Simulation summary

crystal; symmetry; case; method; ⟨d_NN⟩ [Å]; distance between the top and bottom atomic planes of the slab [Å]; shortest interatomic contact [Å]
GeTe; #62; (001) face, slab thickness = 8.5 Å; DFT-PBE; 2.798; 6.718; 2.796